Simulation summary

When an O dopant on a P site in CdSbP in C2, No. 5 (defect formation energy minimized over growth conditions) is calculated with r²SCAN+rVV10 with HSE06 band edges, the formation energy with Fermi level in mid gap is 1.85 eV.

We ran hybrid DFT (HSE06) on the (01-1) surface of Ti2Se9 in P-1 (ending in 3 Se over Se, from the bulk band edges) and found that its electron affinity is 4.3 eV.

We ran r²SCAN with HSE06 band edges on a Li dopant on a Ca site in Na₂Ca₃B₅O₁₈S₂H₂Cl in C2/c, No. 15 (4e site at (0, 0.39, 0.25), most favorable growth conditions for the defect) (remark: further charges may be stable) and found that its formation energy with Fermi level in mid gap is -0.03 eV.

We ran DFT (r2SCAN) on a dilute solid solution of tin in NiSi in Pmmn, No. 59 (remark: it replaces Si; with a chemical potential of -0.16 eV for the replaced atom) and found that its heat of solution from its element is 1.73 eV.

We ran hybrid DFT (HSE06) on antisite N on the B sublattice in hexagonal BN (remark: the host may rearrange around N_B(-1)) and found that its transition level above valence band (0/-1) is 5.22 eV and its transition level below conduction band (0/-1) is 0.33 eV.

When IrSrSi in P4/nmm, No. 129 is calculated with r²SCAN+rVV10, the nearest neighbours (Ir–Si) is 2.39 Å and the nearest neighbours (Sr–Si) is 3.22 Å.

We ran r²SCAN+rVV10 with HSE06 band edges on antisite Na on the K sublattice in GaNa₃K₆Sb₄ in P6₃/mmc, No. 194 and found that its unpaired electrons (charge +1) is 1 and its unpaired electrons (charge 0) is 0.00.

When a Pd₂Mn(1 0 0) slab in Pnma, No. 62 (top layer Pd, then MnPd) is calculated with DFT (r2SCAN), the work function is 4.4 eV.

When a VNb₂C₂(0 0 1) slab in C2/m, No. 12 (top layer V, then NbC) is calculated with DFT (r2SCAN), the outer atoms move out from slab middle (V) is -0.15 Å.

When an ordered ZnSe₀.₂S₀.₈(0 0 1) slab in I4̄m2, No. 119 (top layer half a plane of Zn, then S, Zn, S, Zn and Se, from the bulk band edges) is calculated with hybrid DFT (HSE06), the ionization potential is 6.1 eV.

When the (100) surface of KOH in P21/c (ending in H over O) is calculated with DFT (r2SCAN), the outer atoms move out from slab middle (H) is 0.13 Å.

When interstitial O in Nb₃Sc₁₁O₂₄ in P1, No. 1 (defect formation energy minimized over growth conditions) is calculated with r²SCAN with HSE06 band edges, the formation energy with Fermi level at valence band top (charge +2) is 1.04 eV, the formation energy with Fermi level at valence band top (charge +1) is 1.50 eV, the formation energy with Fermi level at valence band top (charge 0) is 2.69 eV and the formation energy with Fermi level at valence band top (charge -2) is 6.09 eV.

When a vacancy on the Al sublattice in AlScCO in P6₃mc, No. 186 (defect formation energy minimized over growth conditions) is calculated with r²SCAN with HSE06 band edges (remark: further charges may be stable), the formation energy with Fermi level at valence band top (charge +3) is 2.45 eV, the formation energy with Fermi level at valence band top (charge +2) is 3.56 eV, the formation energy with Fermi level at valence band top (charge +1) is 4.43 eV, the formation energy with Fermi level at valence band top (charge 0) is 5.88 eV, the formation energy with Fermi level at valence band top (charge -1) is 6.34 eV and the formation energy with Fermi level at valence band top (charge -2) is 7.32 eV.

When the B–B complex (B_Be–B_Be) in alpha-BeO is calculated with hybrid DFT (HSE06) (remark: the host may rearrange around B_Be–B_Be(-4); B_Be–B_Be(-4) may not be converged), the net spin moment (charge -4) is 0 μB.

When the Al–Hf complex (Al_Si–Hf_Si) in beta-Si₃N₄ in P6₃/m, No. 176 is calculated with hybrid DFT (HSE06) (remark: some electrons of Al_Si–Hf_Si(-3) may be the host's own), the net spin moment (charge -3) is 0 μB.

When the C–Mg complex (C_N–Mg_Al) in w-AlN is calculated with hybrid DFT (HSE06), the binding energy (positive if they attract) (C_N(+1) + Mg_Al(-1) → C_N–Mg_Al(0)) is 0.99 eV, the binding energy (positive if they attract) (C_N(0) + Mg_Al(-1) → C_N–Mg_Al(-1)) is 0.43 eV and the binding energy (positive if they attract) (C_N(-1) + Mg_Al(-1) → C_N–Mg_Al(-2)) is -0.96 eV.

When a Li dopant on a Hg site in Hg₂MgSe₃ in Imm2, No. 44 (defect formation energy minimized over growth conditions) is calculated with r²SCAN+rVV10 with HSE06 band edges, the formation energy with Fermi level at valence band top (charge +1) is 1.15 eV, the formation energy with Fermi level at valence band top (charge 0) is 0.86 eV and the formation energy with Fermi level at valence band top (charge -1) is 0.89 eV.

We ran r²SCAN with HSE06 band edges on a Mg dopant on a La site in CuLa₃GeS₇ in P6₃, No. 173 (defect formation energy minimized over growth conditions) (remark: further charges may be stable) and found that its formation energy with Fermi level at valence band top (charge +1) is 2.11 eV, its formation energy with Fermi level at valence band top (charge 0) is 1.68 eV and its formation energy with Fermi level at valence band top (charge -1) is 2.31 eV.

When Er on Mo's site in 2H-MoS2 in P63/mmc is calculated with hybrid DFT (HSE06) (remark: further charges may be stable; 4f levels left out), the transition level above valence band (0/-1) is 0.09 eV and the transition level below conduction band (0/-1) is 1.37 eV.

We ran DFT (r2SCAN) on a tetragonal TiSrO₃(0 0 1) slab (top layer SrO, then TiO₂, from the bulk band edges) and found that its electron affinity is 1.5 eV. When TiSrO3 (perovskite, Pm-3m) is measured, the electron affinity is 4.1 eV.

We ran r²SCAN+rVV10 with HSE06 band edges on a Tb dopant on a Cu site in Cu₂SiTe₃ in Cc, No. 9 (4a (0, 0.09, 0), allowed μ_i giving the lowest defect ΔH_f) (remark: further charges may be stable) and found that its formation energy with Fermi level in mid gap is 2.69 eV.

We ran DFT (r2SCAN) on a PdMg₂F₈(0 2 1) slab in C2/m, No. 12 (top layer F, then MgF₂, from the bulk band edges) and found that its ionization potential is 9.9 eV.

We ran DFT (r2SCAN) on a RuTiO₄(0 1 0) slab in Cmmm, No. 65 (top layer O, then TiRuO₂) and found that its outer atoms move out from slab middle (O) is 0.03 Å.

We ran DD-RSH-CAM on a vacancy on the Te sublattice in GaYBa₂Te₅ in Cmc2₁, No. 36 (on the 4a site, fractional coordinates 0, 0.5, 0.92) (remark: further charges may be stable) and found that its transition level above valence band (+2/0) is 0.59 eV and its transition level below conduction band (+2/0) is 0.76 eV.

When a Cu interstitial defect in Sc₂C₃N₆ in R3̄c, No. 167 (defect formation energy minimized over growth conditions) is calculated with r²SCAN with HSE06 band edges, the formation energy with Fermi level at valence band top (charge +3) is -2.09 eV, the formation energy with Fermi level at valence band top (charge +2) is -2.22 eV, the formation energy with Fermi level at valence band top (charge +1) is -1.14 eV, the formation energy with Fermi level at valence band top (charge 0) is 3.33 eV, the formation energy with Fermi level at valence band top (charge -1) is 6.39 eV and the formation energy with Fermi level at valence band top (charge -2) is 10.75 eV.

When HgAsF₆Br in P1, No. 1 is calculated with r²SCAN+rVV10, the volume is 16 Å³ per atom.

When a Dy dopant on a W site in ordered W₀.₅Mo₀.₅SeS in P6̄m2, No. 187 is calculated with hybrid DFT (HSE06) (remark: further charges may be stable; 4f levels left out), the transition level above valence band (0/-1) is 0.09 eV and the transition level below conduction band (0/-1) is 1.17 eV.

We ran r²SCAN+rVV10 with HSE06 band edges on a Ba dopant on a Sr site in NaCl-type SrTe (defect formation energy minimized over growth conditions) and found that its formation energy with Fermi level in mid gap is 0.22 eV.

When Cl on O's site in BiTa7O19 in P-6c2 (site 12l at 0.1 0.38 0.06) is calculated with r²SCAN with HSE06 band edges (remark: further charges may be stable), the unpaired electrons (charge +1) is 0.00 and the unpaired electrons (charge 0) is 1.

We ran DFT (r2SCAN) on a randomly mixed alloy of Sr₀.₈₇₅Ba₀.₁₂₅Cu₂O₂ in I4₁/amd, No. 141 and found that its formation energy is -1.5 eV per atom.

When PtLi₂Br₅ in Cmcm, No. 63 is calculated with r²SCAN+rVV10, the layer thickness between outermost nuclei is 5.05 Å, the layer spacing in the crystal is 6.42 Å and the shortest contact between layers is 3.13 Å.

We ran DFT (r2SCAN) on the (100) surface of LaCrSe3 in Pnma (ending in Se over La) and found that its outer atoms move out from slab middle (Se) is 0.11 Å.